Within rev-vdW-DF2, CuZn2Al (I4/mmm, #139) is found to have a theoretical band gap of 0.00 eV.
Sr2Sb2O2Te3 (C2/m, #12) was studied in ωB97X, where its theoretical band gap equals 4.92 eV.
Within PBEsol, the Tl2HgSe2 (010) surface (Pbam, #55) (22.8 Å slab) is found to have a theoretical band gap of 0.37 eV.
The (100) surface of Ba2CaS3 (Immm) (4.3 Å film) was studied in r²SCAN, where its theoretical band gap equals 2.81 eV.
the Ti2Pt2Pd (100) surface (P4/mbm, #127) (10.9 Å slab) was studied in HISS+SOC, where its theoretical band gap equals 0.00 eV.
the MgPb4S4Se (100) surface (C2/m, #12) (11.8 Å slab) was studied in HSE06, where its theoretical band gap equals 1.80 eV.
A film with its surfaces parallel to the (100) planes of NiAl2 (film thickness ~13 Å, {111}-oriented with respect to the parent cubic axes, In in place of the outermost Al) was studied in PBEsol, where its theoretical band gap equals 0.00 eV.
Within HSE06, the (11-20) surface of MgCdZn2Te4 (P3m1) (6.6 Å film) is found to have a theoretical band gap of 2.98 eV.